The reaction O-Pd(acac)* + HCOOH → O-Pd(O2CH)* + Hacac (co-reactant's ligand exchange; following O-H* + Pd(acac)2 → O-Pd(acac)* + Hacac; the grafted Pd is bonded to one O and one OH of the surface) on OH-terminated α-cristobalite SiO$_2$(101) with 4.9 OH nm⁻² as single silanols (1.63 nm² cell) was studied in transition-state theory on HSE06-D3(BJ)//r²SCAN+rVV10 with a ωB97M-V cluster correction (remark: r2SCAN+rVV10 missed its lab check on barriers; the products lie above the transition state), where its log10 of the rate of crossing the barrier in s⁻¹ (from the gas at 1 Torr, per free site, 100 °C) equals -5.3, its log10 of the rate of crossing the barrier in s⁻¹ (from the gas at 1 Torr, per free site, 200 °C) equals -4.0, its log10 of the rate of crossing the barrier in s⁻¹ (from the gas at 1 Torr, per free site, 300 °C) equals -3.1, its log10 of the rate of crossing the barrier in s⁻¹ (from the gas at 1 Torr, per free site, 400 °C) equals -2.5, its log10 of the rate constant of crossing the barrier in s⁻¹ (from the adsorbed state, 100 °C) equals -4.3 and its log10 of the rate constant of crossing the barrier in s⁻¹ (from the adsorbed state, 200 °C) equals -0.7.